S2W, nanosheet
functional: GGA-PBEsol
formation energy per atom: -0.73 eV atom⁻¹

monoclinic Se5TaV (P2/m)
functional: AM05
formation energy per atom: -0.30 eV atom⁻¹

Hf3Pt2Si3 (Cmcm)
functional: GGA-PBE
formation energy per atom: -1.00 eV atom⁻¹

hexagonal Nb5P6 (P63/mcm)
functional: GGA-PBEsol
remark: doubtful: it includes the strain energy of another functional's geometry
formation energy per atom: -0.75 eV atom⁻¹